Computed values

non-crystalline SiO₂ with 4.1 surface OH groups per square nanometer, reaction O-H* + Hf(OiPr)4 → O-Hf(OiPr)3* + iPrOH (Hf(OiPr)4 = tetraisopropoxohafnium) at a full inhibitor layer of acetic acid (bound by AcOH + OH* → C2H3O2* + H2O; 3.4 per nm²), less one molecule per cell,, 1.45 nm² cell, gas at 10 Pa
functional: transition-state theory on rev-vdW-DF2//r2SCAN+rVV10
remark: not checked against measurements; an unconfirmed saddle; one patch of a glass that a learned potential made; the separated products may be too high; the slab has a lower form; with estimated vibrations
base-10 logarithm of the per-site net rate in s⁻¹ at 150 °C, assuming no competing reactions: 4.1
base-10 logarithm of the per-site net rate in s⁻¹ at 250 °C, assuming no competing reactions: 3.3
base-10 logarithm of the per-site net rate in s⁻¹ at 350 °C, assuming no competing reactions: 2.1